Simulation summary

Hg4SiS6 [Cc] by r2SCAN+rVV10 -> mass density 6.65 g/cm³, energy relative to competing phases 8 meV atom⁻¹, atomization energy per atom 2.76 eV atom⁻¹; vs lab value: density 6.67 g/cm³ (monoclinic)
SrHg5 [P6/mmm] by r2SCAN -> mass density 10.95 g/cm³, energy relative to competing phases 105 meV atom⁻¹, atomization energy per atom 0.91 eV atom⁻¹, density of states at the Fermi level 0.42 per eV per atom
SrCo2P2 [I4/mmm] by PBEsol -> mass density 5.59 g/cm³, density of states at the Fermi level 0.67 per eV per atom
CaPbTi2O6 [R3] by r2SCAN+rVV10 -> mass density 6.18 g/cm³, energy relative to competing phases 28 meV atom⁻¹, atomization energy per atom 6.25 eV atom⁻¹
ordered Sr0.75Ca0.25Br2 [Pm-3m] by r2SCAN+rVV10 -> mass density 4.04 g/cm³, energy relative to competing phases 37 meV atom⁻¹, atomization energy per atom 4.01 eV atom⁻¹
Na2H(OH) [P2_1/m] by r2SCAN -> mass density 1.84 g/cm³, energy relative to competing phases 14 meV atom⁻¹, atomization energy per atom 2.90 eV atom⁻¹
RbBiO2 [Ima2] by r2SCAN -> mass density 5.80 g/cm³, energy relative to competing phases 86 meV atom⁻¹, atomization energy per atom 3.56 eV atom⁻¹
NaAlF4 [R-3m] by r2SCAN -> mass density 2.60 g/cm³, atomization energy per atom 4.92 eV atom⁻¹